{"compound": "SiO2(101) (α-cristobalite, single SiOH: 4.9 nm⁻²)", "system": "N atom (in C6H19HfN4; bonded to 2 C and Hf; one of 2 alike) of the adsorbed product of the step O-Hf(NEtMe)3* + N2H4 → O-Hf(NEtMe)2(NHNH2)* + HNEtMe (earlier: Hf(NEtMe)4 binds at O-H and loses NEtMe as HNEtMe), adsorbed at an areal density of 0.61/nm²", "method": "PBEsol ΔSCF on r2SCAN+rVV10 geometries", "remark": "not checked against measurements; the product may have lower forms", "E_B(N 1s) − E_B(N 1s of N bonded to 2 C and one Hf in gaseous TEMAH) [eV]": 0.24}
{"compound": "β-Si3N4(0001) with 6.0 NH2 and 6.0 NH per nm²", "system": "N atom (in C6H20N4Ta; bonded to 2 H and Ta; accepting an H bond from N) of the adsorbed product of the step N-Ta(NMe2)4* + NH3 → N-Ta(NH2)(NMe2)3* + HNMe2 (earlier: Ta(NMe2)5 binds at N-H and loses NMe2 as HNMe2), coverage 0.67 per nm²", "method": "PBEsol ΔSCF on r2SCAN+rVV10 geometries", "remark": "not checked against measurements; the product may have lower forms", "E_B(N 1s) − E_B(N 1s of N bonded to 3 H in gas-phase NH3) [eV]": -3.59}
{"compound": "Si3N4 on polar-face Al0.25Ga0.75N", "system": "N atom (bonded to 2 Al at 1.90 to 1.91 Å and 2 Ga at 1.95 to 1.97 Å; 6.0 Å into the Al0.25Ga0.75N from the interface at the N face (000-1) of Al0.25Ga0.75N) in a stack", "method": "HSE06 ΔSCF", "remark": "atoms' shifts narrowly missed their lab check; one small model of the interface", "N 1s CLS vs. mean BE inside Al0.25Ga0.75N [eV]": -0.09}
{"compound": "hydroxylated (-111) face of monoclinic-phase HfO2 bearing 2.3 terminal and 2.3 bridging OH groups per square nanometer", "system": "N atom (in C10H24MoN3; bonded to C and Mo) of the adsorbed product of the step O-H* + Mo(NtBu)2(NMe2)2 → O-Mo(NtBu)2(NMe2)* + HNMe2, adsorbed at an areal density of 0.76/nm²", "method": "HSE06 ΔSCF on r2SCAN+rVV10 geometries", "remark": "not checked against measurements; the product may have lower forms", "core-level N 1s binding-energy shift (relative to N bonded to C and Mo in gaseous Mo(NtBu)2(NMe2)2) [eV]": 0.62}
{"compound": "wurtzite AlN", "space_group": "P63mc", "system": "Ru on Al's site, charge +1, atom: N with 3 Al at 1.91 to 1.92 Å and 1 Ru at 1.95 Å, 1.9 Å from the defect", "method": "HSE06 ΔSCF on r2SCAN geometries", "remark": "such values missed their lab check", "N 1s binding energy shift with respect to the pristine bulk [eV]": 1.04}